First-principles data

crystal, system, theory, remark, result
O vacancy in amorphous In–Zn–O with a cation ratio In:Zn of 1:5, 150-atom model no. 2, HISS, a learned potential made the glass; not checked against measurements; a lower path may be missing, "Em (long-range, from the deepest site), q = +2 1.90 eV"
O vacancy in amorphous In–Ga–O with a cation ratio In:Ga of 2:1, 180-atom model no. 4, DD-PBE0, a learned potential made the glass; not checked against measurements, "Em (long-range, from the deepest site), q = +2 1.49 eV"
oxygen vacancy (V_O) in amorphous indium gallium zinc oxide with In:Ga:Zn = 2:1:2, 161-atom model no. 5, HSE06, a learned potential made the glass; not checked against measurements; corrected for the glass's own relaxation, "Em (long-range, from the deepest site), q = +2 1.50 eV"
vacant O site in amorphous InGaZnO4 (3 K/ps quench), 168-atom model no. 7, HSE06 (relaxed in HSE06), a learned potential made the glass; not checked against measurements, "Em (long-range, from the deepest site), q = +2 1.34 eV"
an O vacancy in amorphous In-Ga oxide (In:Ga = 1:2), 180-atom sample no. 2, HSE06, a learned potential made the glass; not checked against measurements; corrected for the glass's own relaxation, "Em (long-range, from the deepest site), q = +2 1.56 eV"
an O vacancy in amorphous In-Ga-Zn oxide (In:Ga:Zn = 1:3:2), mean over samples, DD-PBE0, a learned potential made the glass; not checked against measurements, "Em (long-range, from the deepest site), q = +2 1.66 eV"
oxygen vacancy (V_O) in amorphous indium gallium zinc oxide with In:Ga:Zn = 2:1:1, mean over samples, DD-PBE0, a learned potential made the glass; not checked against measurements, "Em (long-range, from the deepest site), q = +2 1.32 eV"
oxygen vacancy (V_O) in amorphous indium gallium zinc oxide with In:Ga:Zn = 2:3:1, 174-atom model no. 6, HSE06, a learned potential made the glass; not checked against measurements; a lower path may be missing, "Em (long-range, from the deepest site), q = +2 1.75 eV"
"hydrogen interstitial defect in a-In-Ga-O, In/Ga = 1/5", 180-atom model no. 7, HSE06, "a learned potential made the glass; the activation energy is too high, to judge by measurements", "Em (long-range, from the deepest site), q = +1 1.38 eV"
"hydrogen interstitial defect in a-In-Ga-O, In/Ga = 1/1", 180-atom model no. 1, HSE06 (relaxed in HSE06), "a learned potential made the glass; the activation energy is too high, to judge by measurements; the highest saddle's energy is only estimated", "Em (long-range, from the deepest site), q = +1 1.46 eV"
vacant O site in amorphous In2O3, 180-atom model no. 6, r2SCAN, a learned potential made the glass; not checked against measurements; corrected for the glass's own relaxation, "Em (long-range, from the deepest site), q = +2 1.00 eV"
a-In-Ga-Zn-O (In:Ga:Zn = 4:1:1) containing an H_i defect, 174-atom model no. 3, HSE06 (relaxed in HSE06), "a learned potential made the glass; the activation energy is too high, to judge by measurements", "Em (long-range, from the deepest site), q = +1 1.35 eV"
interstitial H in amorphous In-Zn oxide (In:Zn = 1:2), 156-atom sample no. 4, HISS, "a learned potential made the glass; the activation energy is too high, to judge by measurements", "Em (long-range, from the deepest site), q = +1 1.29 eV"
oxygen vacancy (V_O) in amorphous indium gallium zinc oxide with In:Ga:Zn = 2:1:3, 162-atom model no. 5, HSE06, a learned potential made the glass; not checked against measurements, "Em (long-range, from the deepest site), q = +2 1.37 eV"
interstitial H in amorphous Ga-Zn oxide (Ga:Zn = 1:5), 150-atom sample no. 1, DD-PBE0, "a learned potential made the glass; the activation energy is too high, to judge by measurements", "Em (long-range, from the deepest site), q = +1 1.48 eV"
"hydrogen interstitial defect in a-Ga-Zn-O, Ga/Zn = 2/1", 168-atom model no. 5, HSE06, "a learned potential made the glass; the activation energy is too high, to judge by measurements", "Em (long-range, from the deepest site), q = +1 1.13 eV"
an O vacancy in amorphous In-Ga-Zn oxide (In:Ga:Zn = 3:2:1), 174-atom sample no. 2, HISS, a learned potential made the glass; not checked against measurements; the highest saddle's energy is only estimated; corrected for the glass's own relaxation, "Em (long-range, from the deepest site), q = +2 1.71 eV"
interstitial H in amorphous Ga-Zn oxide (Ga:Zn = 1:2), 156-atom sample no. 4, HSE06, "a learned potential made the glass; the activation energy is too high, to judge by measurements", "Em (long-range, from the deepest site), q = +1 1.44 eV"
O vacancy in amorphous Ga–Zn–O with a cation ratio Ga:Zn of 1:1, mean over samples, DD-PBE0, a learned potential made the glass; not checked against measurements, "Em (long-range, from the deepest site), q = +2 1.90 eV"
a-In-Ga-Zn-O (In:Ga:Zn = 5:1:6) containing an H_i defect, 162-atom model no. 5, DD-PBE0, "a learned potential made the glass; the activation energy is too high, to judge by measurements", "Em (long-range, from the deepest site), q = +1 1.08 eV"
oxygen vacancy (V_O) in amorphous indium gallium zinc oxide with In:Ga:Zn = 5:1:3, 168-atom model no. 1, HSE06, a learned potential made the glass; not checked against measurements; a lower path may be missing, "Em (long-range, from the deepest site), q = +2 1.23 eV"
O vacancy in amorphous In–Zn–O with a cation ratio In:Zn of 2:1, 168-atom model no. 2, DD-PBE0, a learned potential made the glass; not checked against measurements, "Em (long-range, from the deepest site), q = +2 1.11 eV"
oxygen vacancy (V_O) in amorphous indium gallium zinc oxide with In:Ga:Zn = 4:2:3, 168-atom model no. 2, HSE06 (relaxed in HSE06), a learned potential made the glass; not checked against measurements, "Em (long-range, from the deepest site), q = +2 1.29 eV"
"hydrogen interstitial defect in a-In-Sn-O, In/Sn = 9/1", 153-atom model no. 5, HISS, "a learned potential made the glass; the activation energy is too high, to judge by measurements", "Em (long-range, from the deepest site), q = +1 1.09 eV"